Simulation summary

bromellite (BeO), B substitutional on Be (BBe), defect charge -1, Cs point symmetry
functional: PBEsol at r2SCAN's lattice
mean distance from B to 3 O neighbours (for the defect's B): 1.536 Å

MgO, B substitutional on Mg (BMg), trigonal C_3v center, charge q = 0
functional: HSE06 at r2SCAN's lattice
mean distance from B to 3 O neighbours (for the defect's B): 1.534 Å